DFT results

## Ta2CrN3 (space group P-6)
DFT (PBEsol) results
energy of formation: -0.96 eV per atom

## RuCoPtNi (space group Pmmm)
DFT (PBE) results
energy of formation: 0.09 eV per atom

## AuAg3Sn4 (space group Pmma)
vdW-DF-cx results
energy of formation: 0.01 eV per atom

## ordered Hf₀.₅Ti₀.₅GeO₄ (space group Pmm2, no. 25)
SevenNet-l3i5 (machine-learned potential) results
remark: doubtful: it relaxed to a cell whose proportions differ from the given one's by over 8%
energy of formation: -2.27 eV per atom

## RbCuO (space group I4/mmm, no. 139), initial symmetry I4̄m2
DFT (PBEsol) results
energy of formation: -0.93 eV per atom

## Hf₂MoNb₂N₅ (space group I4mm, no. 107)
DFT (PBE) results
energy of formation: -1.15 eV per atom

## PtMnSb (space group I-4m2)
DFT (PBE) results
remark: not the ground state
energy of formation: -0.32 eV per atom

## CoMo2 (space group Fmmm)
DFT (PBEsol) results
energy of formation: 0.04 eV per atom

## RuSi (space group P63/mmc), started as wurtzite
r2SCAN meta-GGA results
energy of formation: -0.04 eV per atom
experiment: RuSi (phase not stated): formation enthalpy -67 kJ/mol (298 K)

## CsMnNiF5 (space group C2/c)
PBE+U results
energy of formation: -2.70 eV per atom

## GeZn₆O₇ (space group C2/m, no. 12)
DFT-LDA results
energy of formation: -1.71 eV per atom

## CuBF₄ (space group Cmcm, no. 63)
RPBE results
remark: doubtful: it includes the strain energy of another functional's geometry
energy of formation: -2.14 eV per atom

## SmHfSi (space group I4/mmm)
MACE-MPA-0 (machine-learned potential) results
energy of formation: -0.59 eV per atom

## PbCaHf₂O₆ (space group I4̄2m, no. 121)
r²SCAN+rVV10 results
remark: doubtful: it includes the strain energy of another functional's geometry
energy of formation: -3.32 eV per atom

## Sc2NbSbO8 (space group Cm)
DFT (PBEsol) results
energy of formation: -2.73 eV per atom

## CoCu (space group P6̄m2, no. 187)
WC results
energy of formation: 0.16 eV per atom

## FeTaO₄ (space group I4₁md, no. 109)
PBE+U results
energy of formation: -2.66 eV per atom

## LiZn₄PBi₂ (space group P4/mmm, no. 123)
DFT (PBEsol) results
energy of formation: 0.07 eV per atom

## MnFePd₃Ni₃ (space group Pmmm, no. 47)
DFT-LDA results
remark: doubtful: it includes the strain energy of another functional's geometry
energy of formation: 0.01 eV per atom

## Ge₂Sb₂Se₂Te₃ (space group Cm, no. 8)
optB88-vdW results
remark: doubtful: it includes the strain energy of another functional's geometry
energy of formation: -0.09 eV per atom

## PtAg₅ (space group P3̄m1, no. 164)
r2SCAN meta-GGA results
remark: doubtful: it includes the strain energy of another functional's geometry
energy of formation: -0.01 eV per atom

## YGaAl2O6 (space group R32), R3 order with 75% unlike pairs
DFT (PBE) results
energy of formation: -2.76 eV per atom

## ordered Ge₀.₈₇₅Si₀.₁₂₅ (space group P3m1, no. 156)
WC results
remark: doubtful: it includes the strain energy of another functional's geometry
energy of formation: 0.02 eV per atom

## ZrHfO4 (space group P2/c)
DFT (PBEsol) results
energy of formation: -3.56 eV per atom